{"formula": "Hf₂Ti₂C₃S", "sg": "P6₃/mmc", "xc": "r2SCAN", "E_form [eV atom⁻¹]": -1.24}
{"formula": "SrCa4O5", "sg": "I4/m", "xc": "HSE06", "E_form [eV atom⁻¹]": -2.93}
{"formula": "KMnFeF₆", "sg": "F4̄3m", "xc": "r2SCAN+rVV10", "E_form [eV atom⁻¹]": -2.88}
{"formula": "Na2SiB3", "sg": "R-3m", "xc": "PBE", "E_form [eV atom⁻¹]": -0.02}